According to r2SCAN+rVV10, an ordered In0.8Ga0.2N(110) slab [Pna21, no. 33] has a surface energy γ of 1.8 J m-2.
According to r2SCAN meta-GGA, AuRb2PO4 [Cc, no. 9] has a mass density of 4.65 g cm⁻³ and an E_coh of 4.36 eV/atom.
At the r2SCAN+rVV10 level, SnPdTe2 [I-42d, no. 122] shows a calculated VBM–CBM gap of 0.0 eV.
At the r2SCAN meta-GGA level, a Bi2Mg2Th(01-11) slab [P-3m1, no. 164] shows a workfunction of 3.5 eV.
According to r2SCAN meta-GGA, an Au3Ag2Rb(20-21) slab [P6/mmm, no. 191] has a workfunction of 3.5 eV.
According to HSE06 hybrid DFT, PbAs2Te4 [P21/m, no. 11] has a calculated direct band gap of 0.94 eV.
According to r2SCAN meta-GGA, TlSiTe3 [R-3, no. 148] has a net magnetization of 0.0 μB/atom.
At the AMSET without the carriers' screening of phonons (r2SCAN's bands fitted to HSE06's, with spin-orbit coupling) level, AlHg2AgTe4 [I-42m, no. 121] (temperature: 300, bands: hse06, carriers: holes, doping: 19) shows an AMSET thermopower at room temperature for 10¹⁹ cm⁻³ hole doping of 288 uV/K, a peak thermoelectric power factor (PF) for holes calculated with AMSET at room temperature of 7.0 μW/(cm K²), a peak thermoelectric power factor (PF) for holes along the most favorable axis calculated with AMSET at room temperature of 7.1 μW/(cm K²), a thermoelectric power factor (PF) anisotropy ratio, best/worst axis, with hole doping optimized for the best axis (AMSET, T = 300 K) of 1.0 and a maximum p-type thermoelectric figure of merit at room temperature (assumed κL) of 0.18.
According to r2SCAN meta-GGA, monoclinic indium orthotantalate has a largest principal value of the r2SCAN BTE lattice thermal conductivity tensor at room temperature of 16.04 W/mK.
At the r2SCAN meta-GGA level, MgB2C [Cmmm, no. 65] (spin-orbit: if heavy) shows a minimum over directions of the phonon-limited resistivity ρ at room temperature (r2SCAN, with SOC correction if any) of 9.52 μΩ-cm, a resistivity anisotropy ρ_max/ρ_min (r2SCAN, with any spin-orbit correction) of 1.03, a Ziman resistivity ρe-ph at T = 77 K (r²SCAN plus SOC correction, if any) of 0.39 μΩ-cm, a temperature coefficient of the phonon-limited resistivity at room temperature (r2SCAN, with any spin-orbit correction) of 0.559 % per K, an electron Drude lifetime τD at room temperature from r2SCAN, with spin–orbit correction if any of 18.0 fs and a Drude plasma frequency from r2SCAN, SOC-corrected where applicable of 5.29 eV.
At the DFT (PBEsol) level, a Mg3GeBr3(210) slab [Pm-3m, no. 221] (remark: perhaps lowered by a distortion) shows a surface energy γ of 0.2 J m-2.
At the r2SCAN+rVV10 level, monoclinic diarsenic triselenide shows a shear elastic modulus of 14 GPa and a modulus of elasticity of 33 GPa. When As2Se3 (amorphous) is measured, the shear modulus is 8 GPa. When As2Se3 (amorphous, glass) is measured, the Young's modulus is 18.3 GPa.